Simulation summary

Compound & Space group & Method & Result \\
\hline
CaIn5N2 & R-3m & r2SCAN+rVV10 & degree of current spin polarization (negative when minority-spin dominated) 0.0 %; rms electron velocity at the Fermi level 9.79 10⁵ m/s; lowest plasma frequency ω$_{p}$ along any direction 1.20 eV; resistivity–mean free path product 29.7 10⁻¹⁶ Ω m²; (ρλ)_min (best transport axis) 20.7 10⁻¹⁶ Ω m²; resistivity–mean free path product along the least favorable axis 236.6 10⁻¹⁶ Ω m² \\
NaCaPd2H4 & P4/mmm & r2SCAN meta-GGA & mean atomic volume 11.5 Å^3/atom \\
KNaCa2(CO3)2F2 & P-3m1 & r2SCAN meta-GGA & E$_{f}$ -2.48 eV per atom \\
Chevrel LiMo$_{6}$S$_{8}$ & - & r2SCAN meta-GGA & degree of current spin polarization (negative when minority-spin dominated) 0.0 %; lowest plasma frequency ω$_{p}$ along any direction 1.69 eV; largest principal plasma frequency 2.01 eV; resistivity–mean free path product 33.7 10⁻¹⁶ Ω m²; (ρλ)_min (best transport axis) 28.0 10⁻¹⁶ Ω m²; resistivity–mean free path product along the least favorable axis 37.5 10⁻¹⁶ Ω m² \\